DFT results

compound & symmetry & case & theory & remark & electron effective mass [mₑ] \\
\hline
trigonal SnBi$_4$Te$_7$ & P-3m1 & (0001) plane strained biaxially by +3.6%, remaining dimensions unchanged & rev-vdW-DF2 & doubtful: the gap is so narrow that the bands may be inverted & 0.12 \\
rhombohedral Pb$_4$MgSe$_3$Te$_2$ & R3m & - & r2SCAN & - & 0.23 \\
monoclinic Ba$_2$SrTi$_3$O$_9$ & Pm & - & LDA & - & 0.78 \\
monoclinic MgZnO$_2$ & Cm & under biaxial strain of -3% in the (001) plane & PBE+D3(BJ) & - & 0.26 \\